Sb in place of one W atom 4.6 Å below the W(100) surface; r²SCAN+rVV10 on rescaled rev-vdW-DF2 geometries (remark: the same calculation in rev-vdW-DF2 missed its lab check on pure metals); substitution energy of Sb for W (Sb referenced to gas-phase SbH$_3$ minus 3/2 H$_2$, W to solid W): 1.16 eV